Simulation summary

When O bound to the V vacancy in vanadium aluminum carbide (V2AlC) (space group P6_3/mmc) (3 Al and 1 V around the oxygen atom) is calculated with RPBE on rescaled r²SCAN geometries (remark: not checked against measurements), the binding energy of interstitial oxygen to the vacancy excluding ZPE (positive for attraction) is 0.48 eV and the vacancy trap binding energy for the oxygen interstitial (attraction positive, r2SCAN ZPVE included) is 0.47 eV.